DFT results

V₂CGe [No. 12]; SevenNet-0 (machine-learned potential) (remark: doubtful); structural energy difference relative to the P63/mmc form: 4.92 meV/atom
SnCu [Cmcm]; PET-OMat-S (machine-learned potential); structural energy difference relative to the P63/mmc form: 42.26 meV/atom
BaPb3-type YAl₃; LDA (remark: doubtful: it includes the strain energy of another functional's geometry); structural energy difference relative to the P63/mmc form: -4.62 meV/atom
γ-GaSe [No. 160]; PBEsol+D3(BJ) (remark: doubtful: it includes the strain energy of another functional's geometry); structural energy difference relative to the P63/mmc form: -0.29 meV/atom
NbRu3 [I4/mmm]; SevenNet-0 (machine-learned potential); structural energy difference relative to the P63/mmc form: 25.21 meV/atom
AuSn [P21/m]; PBEsol (remark: doubtful); structural energy difference relative to the P63/mmc form: 20.38 meV/atom
Ru₃Ir [No. 187]; HSE06 (remark: doubtful: it includes the strain energy of another functional's geometry); structural energy difference relative to the P63/mmc form: 30.35 meV/atom
Hf₂CS [No. 160]; OFR2 (remark: doubtful: it includes the strain energy of another functional's geometry); structural energy difference relative to the P63/mmc form: 18.10 meV/atom
MoRu₃ [No. 25]; LDA (remark: doubtful: it includes the strain energy of another functional's geometry); structural energy difference relative to the P63/mmc form: 36.51 meV/atom
WRu₃ [No. 221]; WC (remark: doubtful: it includes the strain energy of another functional's geometry); structural energy difference relative to the P63/mmc form: 40.55 meV/atom
CuGaO₂ [No. 122]; PET-OMAD-S (machine-learned potential); structural energy difference relative to the P63/mmc form: 174.2 meV/atom
NaBeAs [P4/nmm]; WC (remark: doubtful: it includes the strain energy of another functional's geometry); structural energy difference relative to the P63/mmc form: -0.86 meV/atom